HSE06 + transition-state theory with r²SCAN prefactors gives missing oxygen atom in a low-density amorphous InGaZnO4 network of 4.75 g/cm³ (mean across sites) (remark: a learned potential made the glass; not checked against measurements) a log10 of the lowest-barrier hop's rate per second (charge +2, the vacancy moves, at 100 °C) of 3.4, a log10 of the lowest-barrier hop's rate per second (charge +2, the vacancy moves, at 250 °C) of 6.2 and a log10 of the lowest-barrier hop's rate per second (charge +2, the vacancy moves, at 400 °C) of 7.7.